DFT (LDA) gives a (001)-cut slab of sodium hexafluoroarsenate (film thickness ~8 Å, plane indexed on the ordered lattice) an electron affinity of 5.11 eV.
DFT-PBE predicts that a (111)-oriented surface of vacancy-ordered double perovskite rubidium hexachlorotitanate (17.7 Å slab) has a mean distance to the nearest neighbour of 2.625 Å, a distance between the film's outermost nuclei of 14.63 Å and a shortest distance between two atoms of 2.344 Å.
rev-vdW-DF2 predicts that Pb₂TeSe (P4/mmm) has a bulk modulus of 45 GPa.
DFT-PBE gives a (100)-oriented surface of ε-dititanium nitride (9.8 Å slab) a density of states within about 0.2 eV of the Fermi level of 1.027 states/eV per atom.
DFT-r2SCAN gives a (110)-oriented surface of Ni₃Sn₄ (C2/m) (7.6 Å slab) a surface energy of 1.16 J/m2.
RPBE predicts that YSc2InN4 (I-4m2) (remark: doubtful: it includes the strain energy of another functional's geometry) has an energy of formation of -1.28 eV/atom.
DFT-PBEsol predicts that Pt₂SiGe (Pmc2₁) has an energy of formation of -0.61 eV/atom.
PBEsol+D3(BJ) gives V_B⁰ (site 2 of 2) in AlBN₂ (P3m1) ((0001) biaxial strain ε = -2% (indexed on the ordered crystal's axes), 32 atoms per cell) a net spin moment of the cell of 1 μB and a largest spin moment on one atom of 0.324 μB.
DFT-PBEsol predicts that a (112̄0)-oriented surface of ScGaN₂ (P3m1) (5.0 Å slab) has an ionization energy of 4.48 eV.
DFT-PBEsol predicts that the (010) surface of Ta2VW3 (Cmmm) (4.5 Å film) has a density of states within about 0.2 eV of the Fermi level of 1.313 states/eV per atom.
DFT-PBEsol predicts that a (100)-oriented surface of orthorhombic nickel germanide (Pnma) (5.3 Å slab) has a mean distance to the nearest neighbour of 2.326 Å, a distance between the film's outermost nuclei of 4.725 Å and a shortest distance between two atoms of 2.293 Å.
DFT-PBEsol gives a (010)-oriented surface of rubidium aluminate (Pna2₁) (11.9 Å slab) a calculated band gap of 2.81 eV.
DFT-PBE gives a (101)-oriented surface of cupric oxide (P4₂/mmc) (10.2 Å slab) a surface energy of 0.58 J/m2.
DFT-PBEsol predicts that a (112̄0)-oriented surface of In₅PAs₄ (R3m) (8.6 Å slab) has an ionization energy of 4.97 eV.
MACE-MPA-0+D3(BJ) (machine-learned potential) gives a 2D sheet of Ga₄TeSeS₂ (Cm) (1 ML) a cleavage energy of 0.31 J/m2.
DFT-PBE gives V_Sb⁰ in Pb₄Ti₂Sb₂O₁₃ (Imm2) (vs. pure elements, 42 atoms/cell) (remark: doubtful) a defect formation energy of 10.18 eV.